Calculated properties

Compound; System; Theory; Remark; Gallium-69 contact hyperfine constant [MHz]; Dipolar hyperfine coupling T(⁶⁹Ga) (A∥ = A_iso + 2T) [MHz]
gallium mononitride (GaN); complex formed by Mn at the Ga position and Mg at the Ga position, charge -1, spin 2, about Cs symmetry, nucleus: Ga with 4 N at 1.92 to 1.96 Å, 3.18 Å from the atom with the most spin, mean of 2 alike; HSE06; the isotropic part lacks core polarization; 25.5; 1.56